DFT results

Crystal & Space group & Case & Functional & Remark & Result \\
\hline
silicon-I & - & nearest-neighbor C_i–S_Si pair, charge +1, spin 1/2, about Cs symmetry, nucleus: Si with 1 C at 1.89 Å and 3 Si at 2.35 to 2.43 Å, 1.89 Å from the atom with the most spin & r2SCAN on HSE06 geometries & - & net spin within the atom's Voronoi cell 0.005 electrons \\
gaseous BF2Br & - & name: bromodifluoroborane & binary-encounter-Bethe (BEB) theory on Hartree-Fock orbitals with an ωB97M-V threshold & not checked against measurements & total electron ionization cross section at 100 eV 6.62 Å²; total electron ionization cross section at 200 eV 5.57 Å²; total electron ionization cross section at 500 eV 3.46 Å²; total electron ionization cross section at 1000 eV 2.15 Å² \\
conversion of adsorbed MoO(NH2)Cl to adsorbed MoO(HCl)(NH) on Mo/N-terminated β-Mo2N(001) & - & - & harmonic transition-state theory on r2SCAN+rVV10//rev-vdW-DF2 & the same calculation in rev-vdW-DF2 missed its lab check on barriers & log10 of the forward rate coefficient in s⁻¹ at 200 °C -18.6; log10 of the forward rate coefficient in s⁻¹ at 300 °C -12.8; log10 of the forward rate coefficient in s⁻¹ at 400 °C -8.8; log10 kb(300 °C) in s⁻¹, backward reaction 2.6 \\
gas-phase reaction SiMe3(OiPr) → SiMe3(OH) + propene & - & - & transition-state theory on r2SCAN-D4//PBE0-D3(BJ) & not checked against measurements & log10 of the high-pressure-limit rate constant in s⁻¹ at 200 °C -12.5; log10 of the high-pressure-limit rate constant in s⁻¹ at 300 °C -7.9; log10 of the high-pressure-limit rate constant in s⁻¹ at 400 °C -4.6 \\
amorphous InGaZnO4 of low density (5.53 g/cm³) & - & O atom (bonded to 2 Ga and 1 Zn; 2.94 Å from the defect) at an O vacancy holding one H (charge +1; as H on metal; the missing O was bonded to 1 In and 2 Ga; nearest metals Ga at 1.8 Å, Ga at 1.8 Å, In at 2.2 Å, Zn at 3.4 Å and In at 3.4 Å) & LAK on r2SCAN geometries & such values missed their lab check; a learned potential made the glass & nuclear quadrupole coupling constant C_Q of ¹⁷O 4.92 MHz \\
am-Ga2O3 & - & O atom (of a hydroxyl; neighbours Ga at 1.85 Å (which has 4 O), Ga at 2.10 Å (5 O); H at 0.978 Å; 0.98 Å from the defect) at interstitial H (charge -1; as a hydroxyl; nearest metals Ga at 2.4 Å, Ga at 2.6 Å, Ga at 2.7 Å, Ga at 2.8 Å and Ga at 2.9 Å) & r2SCAN ΔSCF & a learned potential made the glass; metals trap two of the electrons, and in HSE06 such forms are almost never as stable as charge +1; includes a lasting rearrangement of the glass; without the cell's charged background, about 0.2 eV higher per unit of positive charge & O 1s binding energy relative to the average for oxygen in the defect-free film 0.59 eV \\
gaseous BiI2⁻ & - & triplet, anion of: bismuth diiodide & ωB97X-D3(BJ) & - & vibrational wavenumber in the harmonic approximation (mode 1 out of 4, lowest first) 18 cm⁻¹; vibrational wavenumber in the harmonic approximation (mode 2 out of 4, lowest first) 25 cm⁻¹; vibrational wavenumber in the harmonic approximation (mode 3 out of 4, lowest first) 116 cm⁻¹; vibrational wavenumber in the harmonic approximation (mode 4 out of 4, lowest first) 120 cm⁻¹ \\
wurtzite AlN with Mg on 12.5% of the cation sites and Ge on 12.5% of the cation sites & - & stress-free, one quasi-random Al36Mg6Ge6N48 cell, single domain & r²SCAN & the same calculation in r2SCAN+rVV10 missed its lab check & d33 piezoelectric coefficient 5.1 pm/V; d31 piezoelectric coefficient -2.1 pm/V; d15 piezoelectric coefficient -2.8 pm/V; d33,f piezo coefficient of a clamped thin film (c-axis direction) 3.90 pm/V \\
Si3N4 on polar Al0.25Ga0.75N surfaces & - & N atom (bonded to 1 Si at 1.90 Å and 3 Ga at 1.97 to 2.12 Å; 5.1 Å from the defect's centre; 0.6 Å into the Al0.25Ga0.75N from the interface at the N face (000-1) of Al0.25Ga0.75N) at an N vacancy (charge +1; 1.4 Å into the amorphous Si3N4 from the interface at the N face (000-1) of Al0.25Ga0.75N) in a stack & r2SCAN ΔSCF on HSE06 geometries & atoms' shifts narrowly missed their lab check; one small model of the interface; atoms move off their sites & EB(N 1s, with defect) − EB(N 1s, same atom without defect) 1.69 eV \\
BH2* on F-precovered Ru(0001), 11.8 F nm⁻² & - & 1.02 nm² cell & rev-vdW-DF2 & this method missed its lab check on clean surfaces & formation energy w.r.t. BH3(g) + H2(g) -1.10 eV; change in E_ads with respect to the pristine surface (positive = less strongly bound) 1.20 eV \\
interface model 3 of SiO2 on Si(001) & - & Si dangling bond (backed by three Si, a centre of the Pb family) near the interface, 0.9 Å into the Si from interface 1 & HSE06 & one site in one model; shallow levels aren't counted & stable charge state at the Si VBM 0.00 e; defect charge state with the Fermi level at the Si conduction band edge -1 e \\
O-covered NiAl(110) at a coverage of 8.7 O atoms/nm², starting from the clean surface & - & 0.92 nm² cell & r2SCAN+rVV10 & a rebuilt layer, which a real surface needn't reach; r2SCAN+rVV10's magnetism here may be an artefact & initial mean Bader charge of surface Al later bonded to 1 added O 1.76 e; avg. Bader partial charge, surface Al carrying 1 added O, after modification 1.95 e; starting mean length of the surviving Al–Ni back bonds at surface Al to which 1 added O will be bonded 2.491 Å; final mean length of surviving Al–Ni back bonds at surface Al coordinated by 1 added O 2.549 Å \\
rock salt magnesium oxide & - & Hf_Mg defect, charge +2, no free-carrier scattering & PBEsol (partly with r2SCAN force constants) + T-matrix and Boltzmann transport & the same calculation in r2SCAN missed its lab check on dopants that give free carriers; the defect's scattering is probably a little low & concentration of defects at which the phonon thermal conductivity at room temperature falls by 10% 1.6e+19 per cm³; concentration of defects at which the phonon thermal conductivity at room temperature falls by 50% 2.2e+20 per cm³ \\
polar o-phase (Pca21) HfO2 (001) film with 12 layers of metal ions and vacuum on both sides & - & polar axis c, with 1 × (F⁻ added on the positive face and O replaced by F on the negative face) per 26 Å² cell & r2SCAN+rVV10 & not checked against measurements; the k-mesh can miss a band edge & χ (bulk CBM, P⁺ surface) 2.00 eV; EA (bulk band edge, negative polar face) 2.37 eV \\
beta-silicon nitride & P63/m & nearest-neighbor O_i–H_i pair, net spin 1 μB at charge 0 and 0 μB at charge -1, in a metastable form at charge 0 & r2SCAN + one-dimensional multiphonon theory with HSE06 coupling & one charge is never the lowest (negative U); from an extrapolated curve; near or past the s-wave limit, so it only shows fast capture; such values missed their lab check badly, and real capture can be far faster & hole capture cross section by direct multiphonon emission at room temperature for the defect in charge state -1 1.8e-14 cm² \\
the second intermediate in the aqueous cleavage of the Si-O bond of SiF3-OSi(OH)2F (a cluster model of SiO2) by water & - & 3 further explicit waters, in pure water, associative path; at this point: adduct & ωB97M-V/SMD//B3LYP-D4 & - & Si(central)–O(leaving) Wiberg index 0.65; IAO partial charge of the central Si 2.02 e; leaving-oxygen IAO charge -1.02 e \\
C2H6* dissociation to C2H5* + H* at the (111) surface of copper & - & - & r2SCAN+rVV10//rev-vdW-DF2 & not checked against measurements & ΔE_rxn (species adsorbed separately) 0.69 eV \\
amorphous InGaZnO_x (In/Ga/Zn molar ratio 1/2/1) & - & Ga atom (bonded to 5 O at 1.85 to 2.09 Å), defect-free, quenched sample 3 & r²SCAN & such values missed their lab check; a learned potential made the glass & gallium-71 quadrupolar coupling C_Q 16.1 MHz; asymmetry ηQ of the quadrupole coupling tensor 0.32 \\
amorphous In-Zn-O with In:Zn = 2:1 & - & O atom (bonded to 3 In and 1 Zn; 2.99 Å from the defect) at an O vacancy holding one H (charge -1; as H on metal; the missing O was bonded to 3 In; nearest metals In at 1.5 Å, In at 2.1 Å, In at 2.4 Å, Zn at 2.4 Å and In at 3.6 Å) & HSE06 on r2SCAN geometries & such values missed their lab check; a learned potential made the glass; it may ionize in a larger cell; metals trap two of the electrons, and in HSE06 such forms are almost never as stable as charge +1; includes a lasting rearrangement of the glass & nuclear quadrupole coupling constant C_Q of ¹⁷O 2.34 MHz \\
CHCHCCHCH(ads) → CHCHC(ads) + C2H2(ads) on PtSi(011) with Si termination, axes b < a < c & - & - & RPBE//rev-vdW-DF2 & not checked against measurements & ΔE_rxn (species adsorbed separately) 1.37 eV \\
tetragonal (P42/nmc) Hf0.5Zr0.5O2 with Sn on 6.25% of the cation sites and uncompensated vacancies on 3.12% of the O sites & - & stress-free, one quasi-random Hf15Zr15Sn2O62 cell & GGA-PBEsol & the same calculation in r2SCAN+rVV10 missed its lab check & mean static dielectric constant at fixed strain 43.2; minimum principal static dielectric constant (clamped, constant strain) 20.7; second-largest principal static permittivity at constant strain 49.5; highest principal component of the static clamped-strain permittivity 59.4 \\
SiC & P63mc & Si on C's site at the stacking fault (4,1) on (0001), 4H polytype, Zhdanov numbers counted towards the Si face, charge 0 & HSE06 on r2SCAN geometries (VASP) & not checked against measurements & segregation energy at the site closest to the fault plane (relative to the bulk cubic site, negative if bound) 0.018 eV; segregation energy E_seg from the bulk cubic (k) site to the most favourable site near the fault (negative for binding) -0.004 eV \\
gas-phase dissociation Rh(EtCp)(CO)⁺ → Rh(CO) + EtCp⁺ & - & - & ωB97M-V//ωB97X-D3(BJ) & not checked against measurements; a ground state's spin is unsure & 0 K dissociation energy 4.25 eV \\
surface reaction Si2H6(ads) + Cl(ads) → SiH3SiH2(ads) + HCl(ads) on Rh(111) bearing 6.0 preadsorbed Cl per nm² & - & 1.01 nm² cell & rev-vdW-DF2 & this method missed its lab check on clean surfaces' barriers; it may split as it lands; the path may rise further; only an estimate, as no saddle converged & activation energy Ea (reference: reactants adsorbed separately) 0.27 eV \\
intermediate (INT) along the aqueous-phase pathway for Si–O bond breaking by F⁻ in the Si(OH)3-OSi(OH)3 cluster model of SiO2 & - & no further explicit waters, etchant at 1 mol/L, associative path; at this point: adduct & ωB97M-V/SMD//B3LYP-D4 & - & Si(central)–O(leaving) Wiberg index 0.53; IAO partial charge of the central Si 1.91 e; leaving-oxygen IAO charge -1.06 e; Wiberg bond index of the newly formed Si–F bond 0.47 \\
Si–Si bond breaking by NH3 attack on SiH(SiH3)2-SiH3 in water (cluster model for Si) & - & 3 further explicit waters, etchant at 1 mol/L, direct path with no adduct & DLPNO-CCSD(T)/CBS//B3LYP-D4 plus ωB97M-V/SMD solvation & this method missed its lab check & maximum Gibbs energy rise from the reactants or any minimum to a later transition state at 25 °C 158.2 kJ/mol; decadic logarithm of the Eyring–Polanyi rate per bond in s⁻¹ at 25 °C with etchant at 1 mol dm⁻³ -14.9 \\
freestanding AlN thin film with (0001) orientation and 4 cation layers derived from the wurtzite structure (P63mc) & - & 2×2 cell, with 3 × (OH⁻ added on the positive face and H⁺ added on the negative face) per 33 Å² cell & PBEsol on r2SCAN+rVV10 geometries & not checked against measurements; sensitive to the arrangement of H & difference in vacuum energy level, positively poled face minus negatively poled face 1.17 eV \\
gas-phase ion-pair formation e⁻ + HBr → Br⁻ + H⁺ + e⁻ & - & - & B2GP-PLYP-D3(BJ)//ωB97X-D3(BJ) & not checked against measurements & thermodynamic threshold (T = 0 K) 13.90 eV \\
free-standing (11-20) film of 5 cation layers cut from hexagonal (P-3m1) La2O3 & - & indexed on a 3.9 × 3.9 × 6.1 Å cell, bare & r2SCAN+rVV10 & not checked against measurements; the k-mesh can miss a band edge & electron affinity E_vac − EC (bulk EC, avg. of both faces) 0.17 eV \\
C2H5* -> C2H4* + H* on IrSi(011) with Si termination, in the b < a < c setting & - & - & RPBE//rev-vdW-DF2 & - & activation energy from the adsorbed reactant 1.41 eV \\
Sc-substituted wurtzite AlN (33.3% cation-site substitution) & - & (0001) film at +3% biaxial strain, one quasi-random Al32Sc16N48 cell, uniform polarization reversal through the layered hexagonal structure & LDA & - & Ps = ΔP/2 along the c axis 76.9 μC/cm2 \\
amorphous SiO2 with 4.1×10¹⁴ OH/cm² & - & reaction O-H* + SiH3(NiPr2) → O-SiH3* + HNiPr2 (SiH3(NiPr2) = (diisopropylamino)silane), 1.45 nm² cell, gas at 10 Pa & transition-state theory on optB88-vdW//r2SCAN+rVV10 & not checked against measurements; one patch of a glass that a learned potential made; the reference surface relaxed to a lower form; the slab has a lower form & log10 of the desorption rate constant of the gaseous product in s⁻¹ at 250 °C 13.0 \\